First-principles data

(OF2)(PF5) [P-1] / r2SCAN+rVV10 / energy above competing phases 36 meV/atom
YGeSi [Cmcm], spin-orbit: if heavy / phonons alone in r2SCAN, at 300 K / phonon-limited resistivity at 300 K in r2SCAN, with any correction for spin-orbit coupling 29.57 μΩ cm / mean free path of electrons at 300 K in r2SCAN, with any correction for spin-orbit coupling 4.9 nm
NiRuAl2 [Fm-3m], (111) surface, no spin / r2SCAN / work function 4.71 eV
KNa8V3O3S9 [Cc] / PBEsol / density 2.29 g/cm³ / energy above competing phases 7 meV/atom
Mg4GeS5 [R-3m] / r2SCAN / volume 18.2 Å³/atom
Y4NiRh2Pd [R-3m], (10-10) slab, NM calculation / PBEsol / surface energy 1.39 J/m2
FeB-type TiSi [Pnma] / r2SCAN / rise of the highest Raman-active line for 1% of linear compression 22.7 cm⁻¹
TaPt2 [Immm], (051) slab / r2SCAN / surface energy 2.52 J/m2
TlInGaI3 [P21/m], gap: HSE06, wavelength: 589, thickness: 500 / r2SCAN / calculated Kane energy of the transition across the least direct gap 1.37 eV
Nb5AlSb2 [I4/mcm], (101) slab / r2SCAN+rVV10 / work function 4.15 eV
CdSb2 [I4122], temperature: 600, bands: hse06, carriers: holes, doping: 19 / r2SCAN's bands fitted to HSE06's (with spin-orbit coupling) / band gap of the bands used, in HSE06 with spin-orbit coupling 0.33 eV
Li2BiSbSe4 [P21/m] / r2SCAN+rVV10 / volume 25.8 Å³/atom
K3Fe2Sc(SeO3)6 [P-31m] / r2SCAN / calculated band gap 1.95 eV
Nb3W [Fm-3m] / r2SCAN / shear modulus 37 GPa / Young's modulus 105 GPa
Y2GaAl5 [Amm2] / r2SCAN / formation energy -0.49 eV/atom
Li7Nb7WO24 [R3] / r2SCANh (remark: without LO-TO splitting) / highest zone-center phonon frequency 876 cm-1